compound & system & theory & remark & result \\
\hline
reaction N2* → 2 N* on Si-terminated tetragonal WSi2(112) precovered with 14.5 Si per nm² & periodic surface cell of 1.24 square nanometres & RPBE//rev-vdW-DF2 & the barrier may be far too high, as the path may not begin at the reactant's lowest pose; the search may have missed a lower arrangement of the layer & reverse activation energy relative to the separately adsorbed products 4.04 eV; E$_{TS}$ − E(gas-phase reactant) 1.48 eV; transition-state destabilization relative to the clean surface, both energies referenced to the gas (positive = less stable) -0.21 eV \\
SiH3 adsorbed on Ru/Si-terminated CsCl-type RuSi(110) precovered with 6.2 CO per nm² & 0.97 nm² cell & rev-vdW-DF2 & this method missed its lab check on clean surfaces & formation energy relative to SiH$_4$(g) and H$_2$(g) -1.03 eV; weakening of adsorption relative to the clean surface (positive if weaker) 0.31 eV \\
O interstitial in amorphous In-Zn-O (In:Zn = 5:1) & site hosting a peroxo group at defect charge 0, each O bound to two In (2.12, 2.19 Å for one and 2.18, 2.42 Å for the other), Fermi level at the bottom of the conduction band, with respect to 1/2 O$_2$ & DD-PBE0 & a learned potential made the glass; not checked against measurements, and a related check on crystals missed; one site in one model & defect formation energy, q = -2 -0.44 eV \\
m-HfO$_2$ & scandium–sulfur complex ($\mathrm{Sc_{Hf}}$–$\mathrm{S_{O}}$), q = +3, 3-coordinate O site, point group C1 & HSE06 at r2SCAN's lattice & - & average distance between the defect S atom and 2 neighboring O atoms 1.628 Å \\
amorphous In-Ga oxide (In:Ga = 3:1) & In atom (bonded to 5 O; 3.84 Å from the defect) at an O vacancy holding one H (charge +1; as H on metal; the missing O was bonded to 3 In and 1 Ga; nearest metals In at 2.0 Å, In at 2.4 Å, Ga at 2.5 Å, In at 2.6 Å and In at 2.8 Å) & r2SCAN meta-GGA & such values missed their lab check, which had only other elements; a learned potential made the glass; includes a lasting rearrangement of the glass & ¹¹⁵In quadrupole coupling C_Q (eQV_zz/h) -206 MHz; quadrupolar asymmetry 0.51 \\
gas-phase dissociative ionization e⁻ + NbCl4(OtBu) → NbCl3(OtBu) + Cl⁺ + 2 e⁻ & - & PBE0-D3(BJ)//ωB97X-D3(BJ) & not checked against measurements & 0 K thermochemical limit for the reaction 16.18 eV \\
a 2-atom Re cluster on monolayer MoSe2 & lowest flat-lying form & r2SCAN+rVV10 & the flat form isn't level & shortest Re-Re internuclear distance in the cluster 2.14 Å; closest contact with a surface Se atom 2.42 Å; Bader charge transfer from the cluster to the support (positive when the cluster loses electrons) 0.55 e; m$_s$ of the cluster (Hirshfeld, net) 0.5 μB; adhesion energy from a single-point free-cluster reference at the supported geometry (positive if bound) 1.90 eV \\
α-cristobalite SiO$_2$(101) with a single-silanol density of 4.9 nm⁻² & reaction O-Al(NMe2)2* + NH3 → O-Al(NH2)(NMe2)* + HNMe2 (co-reactant's ligand exchange; following O-H* + Al(NMe2)3 → O-Al(NMe2)2* + HNMe2; the grafted Al is bonded to one O and one OH of the surface), computational cell spanning 1.63 nm^2 & RPBE//r2SCAN+rVV10 & not checked against measurements & reaction energy with reactants and products at infinite separation 0.37 eV; overall reaction energy at the most favourable site found (isolated reactants → isolated products) -0.28 eV; energy change on going from infinitely separated reactants to surface-bound products, before any desorb -0.86 eV; desorption energy of the gas-phase product 1.22 eV \\